Computed values

second transition state in the aqueous cleavage of the Si-O bond of Si(OH)2-O in the ring Si(OH)2O(Si(OH)2O) (a cluster model of strained SiO2) by acid hydrolysis with H3O⁺, 3 further explicit waters, etchant at 1 mol/L, associative path; at this point: Si-O breaks and 2 H transfers | B3LYP-D4/C-PCM (remark: the vibrations don't confirm a saddle) | Si–O distance to the leaving group: 1.829 Å | abs(ν_imag): 18 1/cm
OH/H-terminated Si(100)-(2×1) (one of each per dimer, all OH on the same side of the dimer row), O atom (in C3H7O; bonded to C, and to Si of the surface) of reacted acetone (turned into C3H7O (with H from the slab, on Si)), coverage 0.85 per nm² | r2SCAN on r2SCAN+rVV10 geometries (remark: other products may be lower) | Bader charge on O in the ground state: -1.39 e | Bader charge of O with the core hole (hole charge included): -0.81 e | extra electrons in the adsorbate's Bader volumes with the core hole relative to the ground state (overestimate of charge transfer): 0.22